formula & symmetry & system & functional & result \\
\hline
Ga1 Mn4 V3 & R$\bar{3}$m & fixed V$_{3}$Mn$_{4}$Si cell & PBEsol & density of states within about 0.2 eV of the Fermi energy 0.598 states/eV per atom; degree of spin polarisation around E$_{F}$ -55.58 %; largest local magnetic moment (spin contribution) 0.895 μB \\
Cu1 Sr1 & R$\bar{3}$m & - & HSE06 & density of states within about 0.2 eV of the Fermi energy 0.458 states/eV per atom; mean magnitude of the group velocity on the Fermi surface 5.437 10⁵ m/s \\
Ag1 Al4 Ir1 Pt2 & Pmmm & - & LDA & density of states within about 0.2 eV of the Fermi energy 0.366 states/eV per atom \\
titanium (Ti) & Pm$\bar{3}$n & - & PBEsol & density of states within about 0.2 eV of the Fermi energy 2.410 states/eV per atom; degree of spin polarisation around E$_{F}$ -13.95 %; largest local magnetic moment (spin contribution) 0.229 μB \\
BaSbAs2 & C2/m & at 1 GPa & PBEsol & density of states within about 0.2 eV of the Fermi energy 0.150 states/eV per atom \\
Fe2 La2 O3 S2 & I4/mmm & spin-unpolarized & PBEsol & density of states within about 0.2 eV of the Fermi energy 1.074 states/eV per atom \\
Ba2 O5 V2 & P4/mmm & - & AM05+SOC & density of states within about 0.2 eV of the Fermi energy 0.446 states/eV per atom \\
Cu3 Nb1 & I4/mmm & - & r2SCAN & density of states within about 0.2 eV of the Fermi energy 0.350 states/eV per atom; mean magnitude of the group velocity on the Fermi surface 4.314 10⁵ m/s \\
Hf1 Pd4 Sc1 Si2 & Amm2 & - & r2SCAN & density of states within about 0.2 eV of the Fermi energy 0.420 states/eV per atom; modulus of rigidity (Hill average) 69.68 GPa; polycrystalline Young's modulus (Hill) 183.8 GPa; Poisson's ratio (Voigt–Reuss–Hill average) 0.319; v$_{L}$ (polycrystal) 5.325 km/s; transverse elastic wave velocity in the polycrystal 2.745 km/s \\
Ru3In2B2 & Cmmm & - & PBEsol & density of states within about 0.2 eV of the Fermi energy 0.560 states/eV per atom; modulus of rigidity (Hill average) 67.94 GPa; polycrystalline Young's modulus (Hill) 183.3 GPa; Poisson's ratio (Voigt–Reuss–Hill average) 0.349; v$_{L}$ (polycrystal) 5.363 km/s; transverse elastic wave velocity in the polycrystal 2.583 km/s \\
Ni4 Pd1 Pt3 & P4mm & - & r2SCAN & density of states within about 0.2 eV of the Fermi energy 0.988 states/eV per atom; degree of spin polarisation around E$_{F}$ -63.84 %; largest local magnetic moment (spin contribution) 1.018 μB; element-resolved orbital moment for the most magnetic element 0.045 μB \\
Ag2 Ca1 La1 Pb2 & P$\bar{3}$m1 & fixed CaLaCu$_{2}$Pb$_{2}$ cell & HSE06 & density of states within about 0.2 eV of the Fermi energy 0.324 states/eV per atom \\
Ni4 Ta3 & I4/mmm & - & LDA & density of states within about 0.2 eV of the Fermi energy 0.523 states/eV per atom \\
Nb1 Pd2 & Immm & pressure: 6 GPa & LDA & density of states within about 0.2 eV of the Fermi energy 0.606 states/eV per atom; mean magnitude of the group velocity on the Fermi surface 5.619 10⁵ m/s \\
Au3 Ca2 In2 Pd1 & P3m1 & - & vdW-DF3-opt2 & density of states within about 0.2 eV of the Fermi energy 0.477 states/eV per atom \\
Re1 Se4 Zr1 & Cmmm & - & r2SCAN & density of states within about 0.2 eV of the Fermi energy 0.496 states/eV per atom; degree of spin polarisation around E$_{F}$ -6.30 %; largest local magnetic moment (spin contribution) 1.510 μB \\